## bare W(110) surface, 3-hexyne adsorbed, lateral cell area: 1.13 nm²
transition-state theory on r2SCAN+rVV10 results
Arrhenius activation energy of molecular desorption (250 °C): 5.01 eV
log10 of the prefactor of molecular desorption in s⁻¹ (250 °C): 19.1
log10 of the rate constant of molecular desorption in s⁻¹ (150 °C): -40.7
log10 of the rate constant of molecular desorption in s⁻¹ (250 °C): -29.2
log10 of the rate constant of molecular desorption in s⁻¹ (350 °C): -21.5
log10 of the rate constant of molecular desorption in s⁻¹ (450 °C): -15.9

## OH-terminated amorphous SiO<sub>2</sub> (4.1 OH nm⁻²), tricarbonyl(1,3-cyclohexadiene)ruthenium adsorbed on a full inhibitor layer of bis(dimethylamino)dimethylsilane (bound by SiMe2(NMe2)2 + H* → SiC4H12N* + C2H7N; 2.1 per nm²), less one molecule per cell,, lateral cell area: 1.45 nm²
transition-state theory on optB88-vdW//r2SCAN+rVV10 results
remark: not checked against measurements; one patch of a glass that a learned potential made; the reference layer relaxed to a lower form; the slab has a lower form; with estimated vibrations
Arrhenius activation energy of molecular desorption (250 °C): 0.82 eV
log10 of the rate constant of molecular desorption in s⁻¹ (150 °C): 8.3
log10 of the rate constant of molecular desorption in s⁻¹ (250 °C): 10.1
log10 of the rate constant of molecular desorption in s⁻¹ (350 °C): 11.4

## OH-terminated amorphous HfO<sub>2</sub> (6.7 OH nm⁻²), isopropoxodimethylaluminium adsorbed, lateral cell area: 1.19 nm²
transition-state theory on HSE06-D3(BJ)//r2SCAN+rVV10 results
remark: not checked against measurements; includes a rearrangement of the surface; one patch of a glass that a learned potential made
Arrhenius activation energy of molecular desorption (250 °C): 2.72 eV
log10 of the rate constant of molecular desorption in s⁻¹ (150 °C): -11.6
log10 of the rate constant of molecular desorption in s⁻¹ (250 °C): -5.4
log10 of the rate constant of molecular desorption in s⁻¹ (350 °C): -1.2
log10 of the rate constant of molecular desorption in s⁻¹ (450 °C): 1.9

## bare Cu(111), methoxo(methyl)bis(methylcyclopentadienyl)hafnium adsorbed on a full inhibitor layer of acetic acid (bound by AcOH → C2H3O2* + ½ H2; 6.7 per nm²), less one molecule per cell,, 1.48 nm² cell
transition-state theory on r2SCAN+rVV10 results
remark: not checked against measurements; the inhibitors move aside, over an unknown barrier; with estimated vibrations
Arrhenius activation energy of molecular desorption (250 °C): 0.66 eV
log10 of the prefactor of molecular desorption in s⁻¹ (250 °C): 18.8
log10 of the rate constant of molecular desorption in s⁻¹ (150 °C): 10.9
log10 of the rate constant of molecular desorption in s⁻¹ (250 °C): 12.4

## amorphous WO3 with 4.1 OH per nm² (a model of tungsten's native oxide), tetrakis(dimethylamido)hafnium adsorbed on a full inhibitor layer of bis(dimethylamino)dimethylsilane (bound by SiMe2(NMe2)2 + 2 H* → SiC4H13N* + C2H7N; 2.0 per nm²), 1.46 nm² cell
transition-state theory on ωB97M-V//r2SCAN+rVV10 results
remark: not checked against measurements; one patch of a glass that a learned potential made; other bonds change too; with estimated vibrations
Arrhenius activation energy of molecular desorption (250 °C): 0.74 eV
log10 of the rate constant of molecular desorption in s⁻¹ (150 °C): 10.3
log10 of the rate constant of molecular desorption in s⁻¹ (250 °C): 12.0
log10 of the rate constant of molecular desorption in s⁻¹ (350 °C): 13.1

## bare TiN(100) surface, tricarbonyl(1,3-cyclohexadiene)ruthenium adsorbed on a full inhibitor layer of butanal (bound by butanal → C4H7O* + ½ H2; 5.6 per nm²), lateral cell area: 1.78 nm²
transition-state theory on optB88-vdW//r2SCAN+rVV10 results
remark: not checked against measurements; its electronic state is in doubt; with estimated vibrations
Arrhenius activation energy of molecular desorption (250 °C): 0.72 eV
log10 of the rate constant of molecular desorption in s⁻¹ (150 °C): 9.4
log10 of the rate constant of molecular desorption in s⁻¹ (250 °C): 11.1
log10 of the rate constant of molecular desorption in s⁻¹ (350 °C): 12.2

## OH-terminated amorphous Al<sub>2</sub>O<sub>3</sub> (7.2 OH nm⁻²), MoO2Cl2 adsorbed on a full inhibitor layer of pyrrole (bound by pyrrole + OH* → C4H4N* + H2O; 2.7 per nm²), lateral cell area: 1.11 nm²
transition-state theory on optB88-vdW//r2SCAN+rVV10 results
remark: not checked against measurements; one patch of a glass that a learned potential made; the slab has a lower form; with estimated vibrations
Arrhenius activation energy of molecular desorption (400 °C): 1.17 eV
log10 of the rate constant of molecular desorption in s⁻¹ (250 °C): 6.4
log10 of the rate constant of molecular desorption in s⁻¹ (400 °C): 9.0
log10 of the rate constant of molecular desorption in s⁻¹ (550 °C): 10.5

## NH<sub>2</sub>/NH-terminated amorphous Si<sub>3</sub>N<sub>4</sub> (4.3 NH<sub>2</sub>/nm², 4.3 NH/nm²), tricarbonyl(trimethylenemethane)ruthenium adsorbed on a full inhibitor layer of pivalic acid (bound by tBuCOOH + NH2* → C5H9O2* + NH3; 3.4 per nm²), less one molecule per cell,, lateral cell area: 1.16 nm²
transition-state theory on ωB97M-V//r2SCAN+rVV10 results
remark: not checked against measurements; one patch of a glass that a learned potential made; the slab has a lower form; with estimated vibrations
Arrhenius activation energy of molecular desorption (250 °C): 0.71 eV
log10 of the rate constant of molecular desorption in s⁻¹ (150 °C): 9.1
log10 of the rate constant of molecular desorption in s⁻¹ (250 °C): 10.8
log10 of the rate constant of molecular desorption in s⁻¹ (350 °C): 11.8

## bare Ru(0001) surface, dicarbonyl(cyclopentadienyl)(ethyl)ruthenium adsorbed on a full inhibitor layer of aniline (bound by aniline → C6H6N* + ½ H2; 1.9 per nm²), lateral cell area: 1.57 nm²
transition-state theory on optB88-vdW//r2SCAN+rVV10 results
remark: not checked against measurements; with estimated vibrations
Arrhenius activation energy of molecular desorption (250 °C): 1.47 eV
log10 of the rate constant of molecular desorption in s⁻¹ (150 °C): 2.4
log10 of the rate constant of molecular desorption in s⁻¹ (250 °C): 5.8
log10 of the rate constant of molecular desorption in s⁻¹ (350 °C): 8.0

## bare Mo(110) surface, MoOCl4 adsorbed on a full inhibitor layer of acetic acid (bound by AcOH → C2H3O* + O* + ½ H2; 3.9 per nm²), less one molecule per cell,, lateral cell area: 1.54 nm²
transition-state theory on rev-vdW-DF2//r2SCAN+rVV10 results
remark: not checked against measurements; with estimated vibrations
Arrhenius activation energy of molecular desorption (400 °C): 2.92 eV
log10 of the rate constant of molecular desorption in s⁻¹ (250 °C): -10.6
log10 of the rate constant of molecular desorption in s⁻¹ (400 °C): -4.3
log10 of the rate constant of molecular desorption in s⁻¹ (550 °C): -0.3

## hydroxylated ZrO<sub>2</sub>(-111) in the monoclinic phase, with 4.5 bridging OH/nm², MoCl5 adsorbed on a full inhibitor layer of aniline (bound by aniline + OH* → C6H6N* + H2O; 2.3 per nm²), lateral cell area: 1.33 nm²
transition-state theory on optB88-vdW//r2SCAN+rVV10 results
remark: not checked against measurements; with estimated vibrations
Arrhenius activation energy of molecular desorption (400 °C): 1.76 eV
log10 of the rate constant of molecular desorption in s⁻¹ (250 °C): 0.2
log10 of the rate constant of molecular desorption in s⁻¹ (400 °C): 4.0
log10 of the rate constant of molecular desorption in s⁻¹ (550 °C): 6.4

## amorphous TiO2 with 4.1 OH per nm², tricarbonyl(trimethylenemethane)ruthenium adsorbed on a full inhibitor layer of bis(dimethylamino)dimethylsilane (bound by SiMe2(NMe2)2 + H* → SiC4H12N* + C2H7N; 2.0 per nm²), less one molecule per cell,, 1.46 nm² cell
transition-state theory on rev-vdW-DF2//r2SCAN+rVV10 results
remark: not checked against measurements; one patch of a glass that a learned potential made; with estimated vibrations
Arrhenius activation energy of molecular desorption (250 °C): 0.50 eV
log10 of the rate constant of molecular desorption in s⁻¹ (150 °C): 11.6
log10 of the rate constant of molecular desorption in s⁻¹ (250 °C): 12.8

## OH-terminated amorphous Ta<sub>2</sub>O<sub>5</sub> (4.7 OH nm⁻²), bis(ethylcyclopentadienyl)ruthenium adsorbed on a full inhibitor layer of aniline (bound by aniline + OH* → C6H6N* + H2O; 3.9 per nm²), lateral cell area: 1.27 nm²
transition-state theory on r2SCAN+rVV10 results
remark: not checked against measurements; one patch of a glass that a learned potential made; the slab has a lower form; with estimated vibrations
Arrhenius activation energy of molecular desorption (250 °C): 0.60 eV
log10 of the prefactor of molecular desorption in s⁻¹ (250 °C): 18.2
log10 of the rate constant of molecular desorption in s⁻¹ (150 °C): 11.1
log10 of the rate constant of molecular desorption in s⁻¹ (250 °C): 12.5